vdW-DF-C09 run on pyrite-type SnO2 (space group Pa-3), Si substituting for O, 3.12% Si finished: calculated largest spacing between adjacent energy levels near the Fermi level = 0.946 eV, calculated energy of the lowest unoccupied state relative to the highest occupied state = 0.000 eV [experiment: undoped SnO2 (rutile, P42/mnm): band gap = 3.7 eV (0 K)]
LDA run on ZrTe2 (zirconium ditelluride) (space group #12) finished: V/N = 26 Å3/atom
BEEF-vdW run on Al8Au2PdZnY4 (space group #8) (remark: doubtful: it includes the strain energy of another functional's geometry) finished: energy relative to the composition-weighted average of Y2PdAuAl4 and Y2ZnAuAl4 in their Amm2 forms = -3.521 meV per atom
GAM run on AlPSiS, Si_Al× defect in a sheet, 48-atom simulation cell, with respect to the elemental phases (remark: doubtful: it includes the strain energy of another functional's geometry) finished: formation enthalpy = 1.8 eV
PBEsol run on Zr2Si (dizirconium silicide) (space group #140), Na_Si defect, 25% Na doping finished: density of electronic states g(E) within roughly 0.4 eV on either side of the Fermi level = 0.768 states/eV per atom
PET-OMat-S (machine-learned potential) run on ordered Mg6ZnAl0.5Ga0.5 (space group #123) finished: incompressibility = 39 GPa
r2SCAN+D3(BJ) run on rock-salt ScSe (space group Fm-3m), (110) surface, 9.5 Å film finished: surface energy γ = 1.1 J/m²
r2SCAN run on Hf2Ti2Ni4Si3Ge (space group Cm) finished: V/N = 15 Å3/atom